{"compound": "rhombohedral Y4Ru2Ag", "space_group": "R-3m, rhombohedral", "method": "r²SCAN", "width of the hyperbolic region [eV]": 0.00, "average imaginary part of the interband relative permittivity (800–2500 nm)": 37}
{"compound": "monoclinic C12H6MnN2O4", "space_group": "C2/c, monoclinic", "method": "r2SCAN+rVV10", "magnetization M [μ_B/atom]": 0.0}
{"compound": "tetragonal Zr5Si2Sb", "space_group": "I4/mcm, tetragonal", "method": "r²SCAN", "bare intraband plasma frequency ħω_p [eV]": 2.45, "minimum principal-axis bare plasma energy ħω_p,min [eV]": 2.31, "energy of the lowest plasmon mode [eV]": 17.43, "total solar absorptance of an opaque surface [%]": 49, "visible transmittance T_vis at a film thickness of 10 nm [%]": 28, "width of the hyperbolic region [eV]": 0.00}
{"compound": "CrFe2Ir", "space_group": "I4/mmm", "method": "r²SCAN", "imaginary part of the dielectric constant due to interband transitions at 3 eV": 26, "imaginary part of the dielectric constant due to interband transitions at 5 eV": 7.6}